First-principles data

1. SnP2S (space group Pmn21): r²SCAN+rVV10 crystal density 4.00 g/cm³, signed distance to the hull of all other phases (positive above) 66 meV/atom, E$_{coh}$ 3.60 eV atom⁻¹
2. ScTi$_{2}$Rh$_{4}$Sb (space group I4/mmm, #139): r2SCAN crystal density 8.93 g/cm³, signed distance to the hull of all other phases (positive above) 230 meV/atom, E$_{coh}$ 5.41 eV atom⁻¹, N(E$_{F}$) 0.96 per eV per atom
3. Na$_{8}$Sr$_{3}$MgNi$_{4}$F$_{24}$ (space group P1, #1): r²SCAN+U crystal density 3.82 g/cm³, signed distance to the hull of all other phases (positive above) 32 meV/atom
4. Sc$_{4}$SiTe$_{2}$ (space group I4/mcm, #140): PBE crystal density 4.77 g/cm³, signed distance to the hull of all other phases (positive above) 83 meV/atom, E$_{coh}$ 4.58 eV atom⁻¹, N(E$_{F}$) 1.12 per eV per atom
5. CrCl$_{2}$ (space group Pnnm, #58): r²SCAN+U+rVV10 crystal density 3.03 g/cm³, signed distance to the hull of all other phases (positive above) -78 meV/atom [experimental value: density = 2.88 g/cm³ (298 K)]
6. Hf2TaW2C5 (space group I4/mmm): r2SCAN crystal density 14.23 g/cm³, signed distance to the hull of all other phases (positive above) 212 meV/atom, E$_{coh}$ 7.92 eV atom⁻¹, N(E$_{F}$) 0.34 per eV per atom
7. Lu$_{2}$Co$_{17}$ (space group R-3m, #166): r2SCAN crystal density 9.60 g/cm³, signed distance to the hull of all other phases (positive above) -6 meV/atom, E$_{coh}$ 4.77 eV atom⁻¹, N(E$_{F}$) 0.84 per eV per atom [experimental value: Lu2Co17 (Th2Ni17 type, P63/mmc): density = 9.29 g/cm³ (X-ray density)]
8. LiPdVO$_{4}$ (space group Imma, #74): r²SCAN+U crystal density 4.27 g/cm³, signed distance to the hull of all other phases (positive above) 89 meV/atom
9. CsIF$_{6}$ (space group R-3, #148): PBE crystal density 3.57 g/cm³, E$_{coh}$ 3.09 eV atom⁻¹
10. V$_{4}$Mo$_{2}$O$_{13}$ (space group C2/m, #12): r2SCAN crystal density 4.38 g/cm³, signed distance to the hull of all other phases (positive above) 36 meV/atom, E$_{coh}$ 5.92 eV atom⁻¹, N(E$_{F}$) 0.15 per eV per atom
11. RhIrTe4 (space group Pmn21): r2SCAN crystal density 9.13 g/cm³, signed distance to the hull of all other phases (positive above) 22 meV/atom, E$_{coh}$ 3.99 eV atom⁻¹, N(E$_{F}$) 0.30 per eV per atom
12. Li$_{3}$Ag$_{2}$ (space group Immm, #71), no spin: r2SCAN crystal density 4.88 g/cm³, E$_{coh}$ 2.24 eV atom⁻¹, N(E$_{F}$) 0.308 per eV per atom